{"compound": "Cr3Se2S2", "space_group": "C2/m", "method": "r²SCAN", "mean Bader atomic volume of chromium [Å^3]": 10.6, "mean Bader atomic volume of selenium [Å^3]": 26.0, "mean Bader atomic volume of sulfur [Å^3]": 24.1}
{"compound": "CdI2-type SiS2", "space_group": "P-3m1", "method": "r²SCAN+rVV10", "mean Bader atomic volume of silicon [Å^3]": 5.3, "mean Bader atomic volume of sulfur [Å^3]": 24.8}
{"compound": "fluorite-type NbH2", "method": "r²SCAN", "mean Bader atomic volume of niobium [Å^3]": 13.5, "mean Bader atomic volume of hydrogen [Å^3]": 5.0}
{"compound": "Sn2InPdBa", "space_group": "I4mm", "method": "r²SCAN", "mean Bader atomic volume of barium [Å^3]": 27.9, "mean Bader atomic volume of palladium [Å^3]": 24.8, "mean Bader atomic volume of indium [Å^3]": 27.1, "mean Bader atomic volume of tin [Å^3]": 28.3}
{"compound": "Ti5CrGa2", "space_group": "P-4m2", "method": "r²SCAN", "mean Bader atomic volume of titanium [Å^3]": 13.1, "mean Bader atomic volume of chromium [Å^3]": 16.9, "mean Bader atomic volume of gallium [Å^3]": 22.1}
{"compound": "Tl3Se2F", "space_group": "C2/c", "method": "r²SCAN+rVV10", "mean Bader atomic volume of thallium [Å^3]": 26.0, "mean Bader atomic volume of selenium [Å^3]": 30.9, "mean Bader atomic volume of fluorine [Å^3]": 13.5}
{"compound": "Nb4Ta3", "space_group": "I4/mmm", "method": "r²SCAN", "mean Bader atomic volume of tantalum [Å^3]": 18.9, "mean Bader atomic volume of niobium [Å^3]": 17.4}
{"compound": "AuTiZr2", "space_group": "Ama2", "method": "r²SCAN", "mean Bader atomic volume of zirconium [Å^3]": 17.5, "mean Bader atomic volume of titanium [Å^3]": 13.9, "mean Bader atomic volume of gold [Å^3]": 29.2}
{"compound": "C3H3F3N4", "space_group": "P21/c", "method": "r²SCAN+rVV10", "mean Bader atomic volume of carbon [Å^3]": 4.7, "mean Bader atomic volume of hydrogen [Å^3]": 3.3, "mean Bader atomic volume of nitrogen [Å^3]": 14.6, "mean Bader atomic volume of fluorine [Å^3]": 15.1}
{"compound": "Hf4AlC2Bi", "space_group": "P-6m2", "method": "r²SCAN", "mean Bader atomic volume of hafnium [Å^3]": 14.2, "mean Bader atomic volume of aluminum [Å^3]": 24.8, "mean Bader atomic volume of carbon [Å^3]": 14.3, "mean Bader atomic volume of bismuth [Å^3]": 28.4}
{"compound": "BiTi", "space_group": "P4/nmm", "method": "r²SCAN+rVV10", "mean Bader atomic volume of titanium [Å^3]": 13.9, "mean Bader atomic volume of bismuth [Å^3]": 34.5}
{"compound": "C15H18N2O4S", "space_group": "P-1", "method": "r²SCAN+rVV10", "mean Bader atomic volume of carbon [Å^3]": 8.4, "mean Bader atomic volume of hydrogen [Å^3]": 6.4, "mean Bader atomic volume of oxygen [Å^3]": 15.8, "mean Bader atomic volume of nitrogen [Å^3]": 14.0, "mean Bader atomic volume of sulfur [Å^3]": 25.5}
{"compound": "Zn5TiZr6", "space_group": "Cmmm", "method": "r²SCAN", "mean Bader atomic volume of zirconium [Å^3]": 17.7, "mean Bader atomic volume of titanium [Å^3]": 16.4, "mean Bader atomic volume of zinc [Å^3]": 20.6}
{"compound": "Rh3VTi4", "space_group": "I4/mmm", "method": "r²SCAN", "mean Bader atomic volume of titanium [Å^3]": 10.0, "mean Bader atomic volume of vanadium [Å^3]": 14.1, "mean Bader atomic volume of rhodium [Å^3]": 20.8}
{"compound": "PtPdSr2N2", "space_group": "Pmmm", "method": "r²SCAN", "mean Bader atomic volume of strontium [Å^3]": 17.7, "mean Bader atomic volume of palladium [Å^3]": 24.2, "mean Bader atomic volume of platinum [Å^3]": 26.6, "mean Bader atomic volume of nitrogen [Å^3]": 13.3}
{"compound": "Sc4Ru3Si", "space_group": "P4/mmm", "method": "r²SCAN", "mean Bader atomic volume of scandium [Å^3]": 10.2, "mean Bader atomic volume of ruthenium [Å^3]": 23.2, "mean Bader atomic volume of silicon [Å^3]": 22.4}
{"compound": "Cu2Ag3Zn7", "space_group": "P2/m", "method": "r²SCAN", "mean Bader atomic volume of copper [Å^3]": 13.2, "mean Bader atomic volume of silver [Å^3]": 17.4, "mean Bader atomic volume of zinc [Å^3]": 14.1}
{"compound": "Ir2GaAl", "space_group": "Fm-3m", "method": "r²SCAN", "mean Bader atomic volume of iridium [Å^3]": 20.3, "mean Bader atomic volume of gallium [Å^3]": 9.6, "mean Bader atomic volume of aluminum [Å^3]": 4.3}
{"compound": "C9H15NO2", "space_group": "P1", "method": "r²SCAN+rVV10", "mean Bader atomic volume of carbon [Å^3]": 7.9, "mean Bader atomic volume of hydrogen [Å^3]": 6.5, "mean Bader atomic volume of oxygen [Å^3]": 18.0, "mean Bader atomic volume of nitrogen [Å^3]": 12.9}
{"compound": "NpSc3Cs4Se8", "space_group": "R-3m", "method": "r²SCAN+rVV10", "mean Bader atomic volume of cesium [Å^3]": 35.5, "mean Bader atomic volume of scandium [Å^3]": 11.3, "mean Bader atomic volume of neptunium [Å^3]": 21.6, "mean Bader atomic volume of selenium [Å^3]": 35.4}
{"compound": "SrPd2SnAs", "space_group": "P4/nmm", "method": "r²SCAN", "mean Bader atomic volume of strontium [Å^3]": 19.1, "mean Bader atomic volume of palladium [Å^3]": 22.3, "mean Bader atomic volume of tin [Å^3]": 24.3, "mean Bader atomic volume of arsenic [Å^3]": 21.6}
{"compound": "C6H4Br2ClN", "space_group": "P21/c", "method": "r²SCAN+rVV10", "mean Bader atomic volume of carbon [Å^3]": 9.7, "mean Bader atomic volume of hydrogen [Å^3]": 4.9, "mean Bader atomic volume of nitrogen [Å^3]": 15.3, "mean Bader atomic volume of bromine [Å^3]": 33.3, "mean Bader atomic volume of chlorine [Å^3]": 28.8}
{"compound": "Rb2SrCd2S4", "space_group": "C2/m", "method": "r²SCAN+rVV10", "mean Bader atomic volume of rubidium [Å^3]": 28.7, "mean Bader atomic volume of strontium [Å^3]": 18.5, "mean Bader atomic volume of cadmium [Å^3]": 19.6, "mean Bader atomic volume of sulfur [Å^3]": 34.2}
{"compound": "Ga3Na2Sb3", "space_group": "Pnma", "method": "r²SCAN+rVV10", "mean Bader atomic volume of sodium [Å^3]": 10.3, "mean Bader atomic volume of gallium [Å^3]": 21.0, "mean Bader atomic volume of antimony [Å^3]": 41.1}
{"compound": "Sn4Pt2Sr3", "space_group": "C2/m", "method": "r²SCAN", "mean Bader atomic volume of strontium [Å^3]": 19.1, "mean Bader atomic volume of platinum [Å^3]": 32.3, "mean Bader atomic volume of tin [Å^3]": 30.2}
{"compound": "TiCoCs2S4", "space_group": "Fddd", "method": "r²SCAN+rVV10", "mean Bader atomic volume of cesium [Å^3]": 38.4, "mean Bader atomic volume of cobalt [Å^3]": 12.9, "mean Bader atomic volume of titanium [Å^3]": 10.0, "mean Bader atomic volume of sulfur [Å^3]": 34.7}
{"compound": "Co3CrZr2", "space_group": "R-3m", "method": "r²SCAN", "mean Bader atomic volume of zirconium [Å^3]": 14.3, "mean Bader atomic volume of chromium [Å^3]": 13.3, "mean Bader atomic volume of cobalt [Å^3]": 15.0}
{"compound": "ThMnKSe4", "space_group": "P21/m", "method": "r²SCAN+rVV10", "mean Bader atomic volume of potassium [Å^3]": 21.5, "mean Bader atomic volume of manganese [Å^3]": 13.7, "mean Bader atomic volume of thorium [Å^3]": 21.6, "mean Bader atomic volume of selenium [Å^3]": 33.7}
{"compound": "NaFr2AsO4", "space_group": "P21/m", "method": "r²SCAN", "mean Bader atomic volume of francium [Å^3]": 37.2, "mean Bader atomic volume of sodium [Å^3]": 8.6, "mean Bader atomic volume of arsenic [Å^3]": 7.8, "mean Bader atomic volume of oxygen [Å^3]": 17.8}
{"compound": "PuTe2", "space_group": "P4/nmm", "method": "r²SCAN+rVV10", "mean Bader atomic volume of plutonium [Å^3]": 22.2, "mean Bader atomic volume of tellurium [Å^3]": 33.5}
{"compound": "Ca2Ni3Cu4", "space_group": "Fmmm", "method": "r²SCAN", "mean Bader atomic volume of calcium [Å^3]": 12.4, "mean Bader atomic volume of nickel [Å^3]": 14.2, "mean Bader atomic volume of copper [Å^3]": 16.1}
{"compound": "InRu2Sc2", "space_group": "Immm", "method": "r²SCAN", "mean Bader atomic volume of scandium [Å^3]": 11.4, "mean Bader atomic volume of ruthenium [Å^3]": 24.7, "mean Bader atomic volume of indium [Å^3]": 21.6}